First-principles data

Crystal	Case	Functional	Remark	Result
gaseous Mn(iPr-amd)2	name: bis(N,N'-diisopropylacetamidinato)manganese	binary-encounter-Bethe (BEB) theory on G0W0 levels//ωB97X-D3(BJ)	not checked against measurements	k_iz (Maxwellian, T_e = 2 eV) 2.2e-15 m³/s; k_iz (Maxwellian, T_e = 3 eV) 1.4e-14 m³/s; k_iz (Maxwellian, T_e = 5 eV) 8.4e-14 m³/s; k_iz (Maxwellian, T_e = 10 eV) 4.2e-13 m³/s
gaseous MgEt2	name: diethylmagnesium	binary-encounter-Bethe (BEB) theory on G0W0 levels//ωB97X-D3(BJ)	not checked against measurements	k_iz (Maxwellian, T_e = 2 eV) 7.2e-16 m³/s; k_iz (Maxwellian, T_e = 3 eV) 4.9e-15 m³/s; k_iz (Maxwellian, T_e = 5 eV) 2.8e-14 m³/s; k_iz (Maxwellian, T_e = 10 eV) 1.3e-13 m³/s
gaseous SiH2(AsH3)	name: (arsine)dihydridosilicon	binary-encounter-Bethe (BEB) theory on G0W0 levels//ωB97X-D3(BJ)	not checked against measurements	k_iz (Maxwellian, T_e = 2 eV) 8.2e-16 m³/s; k_iz (Maxwellian, T_e = 3 eV) 4.8e-15 m³/s; k_iz (Maxwellian, T_e = 5 eV) 2.4e-14 m³/s; k_iz (Maxwellian, T_e = 10 eV) 9.9e-14 m³/s
gaseous CoMe2	name: dimethylcobalt	binary-encounter-Bethe (BEB) theory on G0W0 levels//ωB97X-D3(BJ)	not checked against measurements	k_iz (Maxwellian, T_e = 2 eV) 3.2e-16 m³/s; k_iz (Maxwellian, T_e = 3 eV) 2.3e-15 m³/s; k_iz (Maxwellian, T_e = 5 eV) 1.4e-14 m³/s; k_iz (Maxwellian, T_e = 10 eV) 7.1e-14 m³/s
gaseous TiH2Cl	name: chlorodihydridotitanium	binary-encounter-Bethe (BEB) theory on Hartree-Fock orbitals with an ωB97M-V threshold	not checked against measurements	k_iz (Maxwellian, T_e = 2 eV) 2.1e-16 m³/s; k_iz (Maxwellian, T_e = 3 eV) 1.8e-15 m³/s; k_iz (Maxwellian, T_e = 5 eV) 1.2e-14 m³/s; k_iz (Maxwellian, T_e = 10 eV) 5.8e-14 m³/s
gaseous GaO2	name: gallium dioxide	binary-encounter-Bethe (BEB) theory on Hartree-Fock orbitals with an ωB97M-V threshold	not checked against measurements	k_iz (Maxwellian, T_e = 2 eV) 1.2e-16 m³/s; k_iz (Maxwellian, T_e = 3 eV) 9.9e-16 m³/s; k_iz (Maxwellian, T_e = 5 eV) 6.6e-15 m³/s
gaseous HfCl3(OCH2CF3)	name: trichloro(2,2,2-trifluoroethoxo)hafnium	binary-encounter-Bethe (BEB) theory on G0W0 levels//ωB97X-D3(BJ)	not checked against measurements	k_iz (Maxwellian, T_e = 2 eV) 2.5e-16 m³/s; k_iz (Maxwellian, T_e = 3 eV) 2.8e-15 m³/s; k_iz (Maxwellian, T_e = 5 eV) 2.2e-14 m³/s; k_iz (Maxwellian, T_e = 10 eV) 1.3e-13 m³/s
gaseous IrH(PF3)2	name: hydridobis(trifluorophosphine)iridium	binary-encounter-Bethe (BEB) theory on G0W0 levels//ωB97X-D3(BJ)	not checked against measurements	k_iz (Maxwellian, T_e = 2 eV) 5.9e-16 m³/s; k_iz (Maxwellian, T_e = 3 eV) 4e-15 m³/s; k_iz (Maxwellian, T_e = 5 eV) 2.3e-14 m³/s; k_iz (Maxwellian, T_e = 10 eV) 1.2e-13 m³/s